Computed values

Cl4 Cs1 In2 Tl1 (space group P2/m) by DFT-PBEsol -> mean distance from the Cs site to its 6 nearest neighbours 3.324 Å
Co2 Mn3 (space group C2/m) by DFT-PBEsol (remark: not the ground state; doubtful; without LO-TO splitting) -> top optical phonon 277 cm-1
Ni4 Ti1 (space group R3̄m) by BEEF-vdW (remark: doubtful) -> net moment 0.3 μB/atom
Al2 Cr1 Ni3 (space group Cmmm), ferromagnetic alignment by DFT (LDA) -> net moment 0.5 μB/atom
Pb1 Sn1 Te3 Zn1 (space group I4mm) by HSEsol+SOC -> calculated band gap 0.0 eV
Sc2S2Se (space group Immm) by MS-PBEl -> calculated smallest direct gap 2.019 eV
Sb2PTe3 (space group Cm), -0.5% uniaxial strain along [001] by r2SCAN+D3(BJ) -> calculated band gap 0.0 eV
Cu4 Mg1 Zr1 (space group F4̄3m) by DFT-r2SCAN -> lattice constant a 7.009 Å, density 7.131 g/cm³, mean distance to the nearest neighbour 2.615 Å
C₂H₃AgClN (space group P2₁/m), external pressure of 0.5 GPa by TPSS -> hole mass (harmonic mean over directions) 2.190 m_e
thallium(I) orthovanadate (space group Imm2) by DFT-PBEsol -> energy of formation -1.6 eV/atom
Br6 Rb1 V1 (space group F4̄3m) by rSCAN -> calculated smallest direct gap 0.447 eV
Cd3 Hg1 S3 Se1 (space group Imm2) by Stillinger-Weber (force field) -> transverse speed of sound in a polycrystal 2.434 km/s, elastic Debye temperature 273.3 K
Ga1 Mn2 Nb1 (space group Fm3̄m), AFM, alternating (110) planes by AM05 -> net moment 0.0 μB/atom
Al3 Cr1 (space group I4/mmm), +1% [001] uniaxial strain by DFT-r2SCAN (remark: not the ground state; doubtful) -> volume 15 Å³/atom
Ca1 Co2 Sn7 (space group I4/mmm) by DFT-r2SCAN -> volume 22 Å³/atom
iron palladium (space group R3̄m) by EAM (force field) -> elastic constant C44 46.02 GPa, Poisson's ratio (Hill average) 0.361, longitudinal speed of sound in a polycrystal 4.888 km/s, transverse speed of sound in a polycrystal 2.282 km/s, elastic Debye temperature 323.1 K